First-principles data

[r²SCAN+rVV10 with HSE06 band edges] CdAg2SiTe4 in I-42m, No. 121, Sm_Cd defect (remark: 4f levels left out): transition level above valence band (+1/0) = 1.10 eV, transition level below conduction band (+1/0) = 0.01 eV
[r²SCAN with HSE06 band edges] Zn2SiO4-III in Pnma, No. 62, Li_Zn defect, in the growth limit that most favours this defect (remark: further charges may be stable): formation energy with Fermi level in mid gap = 0.94 eV
[r2SCAN meta-GGA] BAs in F-43m, Al migration by the interstitial mechanism, zinc-blende, charge +3: migration barrier (in all three dimensions) = 2.11 eV
[HSE06 hybrid DFT] Mg3PdO2(BO3)2 in C2/m, (100) surface, ending in O over Mg, O and B, from the bulk band edges: electron affinity = 4.7 eV
[DD-RSH-CAM] 3C-SiC in F-43m, interstitial Cu: transition level below conduction band (+1/0) = 0.04 eV
[r²SCAN with HSE06 band edges] BaSbO4B in Pnma, No. 62, N_O defect, Wyckoff 8d, x = 0.21, y = 0.51, z = 0.39: emission width at 300 K (electron capture at charge 0) = 0.70 eV
[r²SCAN+rVV10 with HSE06 band edges] In2AlAs3 in I-4m2, Al vacancy: unpaired electrons (charge +1) = 0.00, unpaired electrons (charge -2) = 1, unpaired electrons (charge -3) = 0.00
[r2SCAN meta-GGA] Pt3Ni (112) in I4/mmm, No. 139, top layer Pt3Ni, then Pt3Ni: moment within spheres of topmost atoms (Ni) = 1.16 μB, moment within spheres of topmost atoms (Pt) = 0.27 μB